Computed values

Cd5S2Te3 (Imm2), neutral Te vacancy (site 1 of 2), 30-atom cell, from the pure elements | AM05 (remark: doubtful: it includes the strain energy of another functional's geometry) | E_form 2.50 eV
CeIrGa₃ (Fmm2, no. 42) | rMS-RPBEl | volume 19.0 Å³ per atom
Zr2RuZn (P4/mmm), (110) surface, 11.5 Å film | PET-MAD-S 1.6 (machine-learned potential) | surface energy 1.72 J m⁻²
ZnInSn (F-43m), (110) surface, 13.9 Å film | DFT-r2SCAN | work function Φ 4.21 eV
Ta₃WMo₈(001) slab (Immm, no. 71), 4.8 Å film | DFT-PBEsol | electronic DOS in a window of about ±0.2 eV centered on the Fermi energy 1.844 states/eV per atom
calcium pyrotantalate (C2/m, no. 12), Mo-on-Ta substitution (Mo_Ta), 1 in 6 | DFT-r2SCAN | net spin magnetisation per cell 1 Bohr magnetons
Hf3PtS8 (P2/m), sheet, 2 layers | HSE06+D3(BJ) | electron affinity χ 4.87 eV
Ta₂Mo₂S₃Se₅ (P3m1, no. 156), neutral Se vacancy (V_Se) (site 1 of 5), 48-atom cell, from the pure elements | r2SCAN+rVV10 | E_form 3.34 eV
HgZnSeTe (P1, no. 1), neutral Se vacancy (V_Se) (next to 2 Hg and 2 Zn), 32-atom cell, from the pure elements | DFT-PBEsol | E_form 2.10 eV
CaPd₄In₂(100) slab (P4₂/mnm, no. 136), 11.7 Å film | DFT-r2SCAN | work function Φ 3.52 eV
CaMgSn₆ (P4/mmm, no. 123), Ta-on-Ca substitution (Ta_Ca), 1 in 4 | DFT (LDA) | electronic DOS in a window of about ±0.4 eV centered on the Fermi energy 0.474 states/eV per atom
Bi₆MoO₁₂ (R-3, no. 148), Ge-on-Bi substitution (Ge_Bi), 1 in 18 | DFT-HSE06 | substitution energy -0.76 eV
Zn4B6O13 (I-43m), Ga substituting for Zn, 1 in 8 | DFT-r2SCAN | net spin magnetisation per cell 1 Bohr magnetons | largest single-site spin moment (m_max) 0.179 Bohr magnetons
BaWN₃(010) slab (C2/m, no. 12), 7.7 Å film | DFT-PBEsol | valence band maximum below the vacuum level 2.96 eV
Pt₅Se₆Te₄ (P-3m1, no. 164), P-on-Te substitution (P_Te) (site 2 of 2), 1 in 12 | BEEF-vdW | electronic DOS in a window of about ±0.4 eV centered on the Fermi energy 0.353 states/eV per atom
Ba₂PdCuN (P4/mmm, no. 123), C-on-N substitution (C_N), 1 in 6 | DFT-r2SCAN | substitution energy 2.13 eV